Computed values

Mo3 S5 Se1 [No. 8]
functional: DFT-LDA
calculated band gap: 0.68 eV

HfNbO4 [I41/a]
functional: DFT (PBE)
remark: doubtful
density of states within about 0.4 eV of the Fermi level: 0.624 states/eV per atom

Ge2 Sn1 [No. 164], point defect Al_Sn, 1 out of 8
functional: PET-OMat-S (machine-learned potential)
substitution energy: -0.12 eV

A15 triniobium tin, point defect Pb_Sn, 1 out of 8
functional: DFT-LDA
remark: doubtful
density of states within about 0.4 eV of the Fermi level: 1.059 states/eV per atom

C1 Hf2 N3 Ti2 [No. 166]
functional: PET-MAD-S 1.6 (machine-learned potential)
bulk modulus: 221 GPa

ordered Ge0.5Si0.5O2 (100) surface [No. 65], 9.2 Å thick layer
functional: r2SCAN meta-GGA
electron affinity: 4.74 eV

lutetium bismuthide, (001) film, around 12 Å in thickness
functional: DFT (PBEsol)
work function: 4.17 eV

Co1 Ni1 Si6 Ti1 (100) surface [No. 107], 7.2 Å thick layer
functional: DFT (PBE)
remark: doubtful: it includes the strain energy of another functional's geometry
surface energy: 1.34 J/m²

ordered WGe0.5Si1.5 (010) surface [No. 38], 4.6 Å thick layer
functional: DFT (PBE)
remark: doubtful
density of states within about 0.2 eV of the Fermi level: 0.782 states/eV per atom

ordered Sn0.75Ge0.25Te [No. 160]
functional: vdW-DF
remark: doubtful: it includes the strain energy of another functional's geometry
energy of formation: -0.17 eV per atom

Hf1 O4 Sn1 [No. 113], neutral point defect V_Hf, relative to the pure elements, supercell of 48 atoms
functional: DFT (PBEsol)
defect formation energy: 17.70 eV

boron nitride [No. 187], sheet, 1L nanosheet
functional: rev-vdW-DF2
ionization potential: 5.98 eV

As1 Ga3 P2 (11-20) surface [No. 156], 5.9 Å thick layer
functional: HSE06@PBE
calculated band gap: 1.08 eV

S4 Se2 W3 [No. 8]
functional: r²SCAN+rVV10
remark: doubtful: it includes the strain energy of another functional's geometry
energy of formation: -0.84 eV per atom

As6 B5 Ga1 [No. 25], neutral point defect Ga_As (site 3 of 4), relative to the pure elements, supercell of 24 atoms
functional: r2SCAN meta-GGA
remark: doubtful
defect formation energy: 2.11 eV

zincblende Si0.5Ge0.5 (110) surface [No. 216], 7.9 Å slab, dangling bonds saturated with H
functional: HSE06 hybrid DFT
calculated band gap: 1.98 eV
experiment: Si0.5Ge0.5 (alloy, amorphous): optical gap = 1.43 eV (film, hydrogenated a-Si,Ge:H, about 50 at.% Ge, magnetron sputtered, Tauc plot)

Cu5 Ni1 (010) surface [No. 12], 5.4 Å thick layer
functional: r2SCAN meta-GGA
remark: doubtful: it includes the strain energy of another functional's geometry
surface energy: 1.88 J/m²

ordered W0.5Mo0.5Se2 [No. 51]
functional: PET-OMat-S+D3(BJ) (machine-learned potential)
volume: 19.9 Å³ per atom

copper chromium disulfide [No. 160], point defect Te_S (4-fold site), 1 out of 14
functional: AM05
remark: doubtful: it includes the strain energy of another functional's geometry
substitution energy: 1.54 eV

ordered Hf0.5Zr0.5Zn [No. 35]
functional: DFT (PBEsol)
density of states within about 0.4 eV of the Fermi level: 0.620 states/eV per atom

orthorhombic germanium monosulfide [No. 62], sheet, 1L nanosheet
functional: DFT-LDA
mean electron mass: 0.26 electron masses

ordered Mg0.5Cd0.25Zn0.25Te [No. 8], neutral point defect V_Te (next to 3 Mg and 1 Zn), relative to the pure elements, supercell of 32 atoms
functional: DFT (PBE)
defect formation energy: 3.33 eV

Li3LaCSe [Cm], P substituting for Se, 1 in 4
functional: PBE+D3(BJ)
substitution energy: 1.83 eV

ordered Hf0.5Zr0.5Si [No. 11]
functional: MACE-MPA-0 (machine-learned potential)
volume: 17.3 Å³ per atom

Ag3 Li2 Mg1 [No. 164]
functional: DFT (PBE)
density of states within about 0.4 eV of the Fermi level: 0.316 states/eV per atom
highest zone-centre vibration of the computed cell: 332.5 cm⁻¹
Drude plasma energy (mean over directions): 7.277 eV
Drude plasma energy (in the basal plane): 7.349 eV
Drude plasma energy (along c): 7.132 eV
resistivity times mean free path, ρλ (mean over directions): 9.835 10⁻¹⁶ Ω m²

ordered SnS1.5Se0.5 [No. 8], sheet, 1L nanosheet
functional: DFT-LDA
remark: doubtful
electron affinity: 5.47 eV

Cd2 Mg1 O6 Zn3 [No. 8]
functional: r²SCAN+D3(BJ)-ATM
mean electron mass: 0.18 electron masses

akimotoite (MgSiO3) [R-3], (11-20) surface, 7.2 Å film
functional: DFT (PBE)
surface energy: 1.29 J/m²

Al1 As1 Ga2 P2 [No. 156], neutral point defect V_As, 24-atom supercell
functional: LAK
net spin moment of the cell: 1 μB
largest spin moment on one atom: 0.162 μB

ordered Hf0.5Ti0.5Br0.5Cl3.5 [No. 1]
functional: PBE+D3(BJ)
energy of mixing from HfTiCl8 and HfTiBr8 in the P2 structure: 4.029 meV/atom

Al3PAs2 [Cm]
functional: r2SCAN meta-GGA
mean distance from As to its 4 nearest neighbours: 2.449 Å

D019 ZrNi3 [P63/mmc], neutral Zr-on-Ni antisite, 24-atom cell
functional: DFT (PBEsol)
density of states within about 0.4 eV of the Fermi level: 0.537 states/eV per atom